Calculated properties

Formula  Space group  System  Theory  Remark  Result
In13P11S3  P3  -  r2SCAN+rVV10  -  volumetric mass density 4.62 g/cm3; ΔE vs. competing phases 46 meV atom⁻¹; cohesive energy (E_coh) 3.45 eV/atom
scandium arsenate(001) surface  I4_1/a  -  r2SCAN  -  E_vac − E_VBM 8.12 eV
RhOF  Pmn2_1  -  r2SCAN  -  calculated energy band gap 0.69 eV
Ir2K3O6F3  R-3c  -  r2SCAN  -  net spin moment 0.00 μ_B/atom
YMnInO5  Pnma  -  r2SCAN+U  -  ΔEf -2.53 eV/atom
Cu3LaO6  Imma  -  r2SCAN  -  ΔEf -1.35 eV/atom
MnRuO7S  P-3  -  HSE06+D3  the magnetic order is undecided  net spin moment 0.10 μ_B/atom
FeYGe  P4/nmm  -  r2SCAN  -  bulk modulus B 95 GPa
MoFeF6  Pmn2_1  -  r2SCAN+U  -  volumetric mass density 3.47 g/cm3; ΔE vs. competing phases 24 meV atom⁻¹
BiSc2AlTe5  Pm  -  r2SCAN+rVV10  -  ΔEf -0.95 eV/atom
Li2RuNbO6  R3  (11-26) surface  r2SCAN  may be polar  specific surface energy 1.31 J m-2
ZrPd2BiS6  P-3m1  -  r2SCAN+rVV10  -  calculated energy band gap 0.00 eV
Ni2CuBiO6  P1  -  r2SCAN+U+rVV10  -  largest atom-resolved magnetic moment 1.58 μB; μ_0M_s 0.33 T; absolute spin polarisation at the Fermi level 100 %; lowest energy among non-FM spin configurations, referenced to FM 6 meV per magnetic atom
V3Cr4Bi2Te6  P-3m1  -  r2SCAN+rVV10  -  ΔEf -0.31 eV/atom
WMnN2  R3m  -  r2SCAN  -  ΔEf -0.59 eV/atom
Mn2MoC2(001) surface  Cmcm  -  r2SCAN  -  specific surface energy 1.92 J m-2
Cu3SiTe  Cmcm  -  r2SCAN+rVV10  -  volumetric mass density 7.23 g/cm3; ΔE vs. competing phases 97 meV atom⁻¹; cohesive energy (E_coh) 3.94 eV/atom; electronic DOS g(EF) 0.27 per eV per atom
CrMoO4  C2/m  -  r2SCAN+U  -  net spin moment 0.00 μ_B/atom
MoHf3Mn2N3  P4/mmm  -  r2SCAN  -  volume per atom 12.4 Å^3/atom
Mn4NiSiB2  I4/mcm  -  r2SCAN  -  largest atom-resolved magnetic moment 2.63 μB; μ_0M_s 1.55 T; absolute spin polarisation at the Fermi level 20 %; lowest energy among non-FM spin configurations, referenced to FM 9 meV per magnetic atom
Co4As11Te  Cm  -  r2SCAN  -  bulk modulus B 115 GPa
ZnInSnSb3  P3m1  (01-12) surface  r2SCAN  -  specific surface energy 0.44 J m-2
CuZr2MoN4  P-6m2  -  r2SCAN  the magnetic order is undecided  net spin moment 0.10 μ_B/atom
Zn3Ac2P4  P2_1/m  no spin  r2SCAN+rVV10  -  volumetric mass density 6.36 g/cm3; cohesive energy (E_coh) 3.97 eV/atom
Pd2AuGaO5  C2/m  -  r2SCAN  -  volumetric mass density 8.82 g/cm3; ΔE vs. competing phases 36 meV atom⁻¹; cohesive energy (E_coh) 4.05 eV/atom; electronic DOS g(EF) 0.24 per eV per atom
Li2Mn3SiO6  P31m  -  r2SCAN+U  the magnetic order is undecided  largest atom-resolved magnetic moment 3.94 μB; μ_0M_s 0.00 T; lowest energy among non-FM spin configurations, referenced to FM -124 meV per magnetic atom
MoNb2O6  C2  -  r2SCAN+rVV10  the magnetic order is undecided  largest atom-resolved magnetic moment 1.12 μB; μ_0M_s 0.15 T; absolute spin polarisation at the Fermi level 99 %
Na4B2O5  C2/c  -  r2SCAN  -  net spin moment 0.00 μ_B/atom
Fe4CoRh3  Im-3m  -  r2SCAN  -  G-modulus 82 GPa; modulus of elasticity in tension 217 GPa
orthorhombic tin tungstate  -  -  HSE06  -  net spin moment 0.00 μ_B/atom
SiS3  P21/c  -  r2SCAN+rVV10  -  volumetric mass density 2.16 g/cm3; ΔE vs. competing phases 63 meV atom⁻¹; cohesive energy (E_coh) 4.01 eV/atom
Al6Ge  C222  -  r2SCAN  -  net spin moment 0.00 μ_B/atom